DFT results

r2SCAN with HSE06 band edges gives the Sb_Ge defect in monoclinic CaGeSiO5 (C2/c, No. 15) an emission linewidth at 300 K for hole capture by the -1 charge state of 0.81 eV.